V2PdAgS4 (P-3m1), neutral Pd-on-S antisite defect (next to 1 Ag and 3 V), 32-atom supercell, elemental reference states; HSE06 (remark: doubtful: it includes the strain energy of another functional's geometry); E_form: 3.14 eV
Sc2PdCu2 (P4/mbm), Nb substituting for Sc, 1 in 12; AM05; density of states N(E) averaged over approximately E_F ± 0.4 eV: 0.787 states/eV per atom